Computed values

Crystal	Space group	Theory	Enthalpy of formation [eV atom⁻¹]
CaPaF6	Fm-3m, #225	r²SCAN	-4.15
Sn3(SO4)2(SeO4)4	P-1, #2	r²SCAN+rVV10	-1.12